DFT results

Task: estimate the r²SCAN+rVV10+SOC result for a neutral sulfur antisite on the selenium site (next to 3 Hf) in HfTaS₂Se₂ in P3m1, no. 156 (24-atom cell, from the pure elements) (remark: doubtful: it includes the strain energy of another functional's geometry).
Answer: ΔE_f -0.59 eV

Task: estimate the SOGGA result for a neutral vacant calcium site in Ca₂Rh₃As (calcium rhodium arsenide) in R3̄m, no. 166 (24-atom cell, from the pure elements) (remark: doubtful: it includes the strain energy of another functional's geometry).
Answer: ΔE_f 2.73 eV